Calculated properties

[Hg(C3H3O4)(OH)(H2O)2](aq), seesaw, singlet, ligand bound by 1 carboxyl O, protonated at carboxyl O; ligand, in any protonation state: malonate by B3LYP-D4/C-PCM with 12 explicit outer waters → average bond distance between Hg and the carboxyl O of the ligand 2.072 Å, average mercury–hydroxide bond distance 2.033 Å, average Hg–OH₂ bond length 2.724 Å, total number of HBs donated to the outer solvating waters 5, number of H-bonds accepted by the solute from the outer waters 5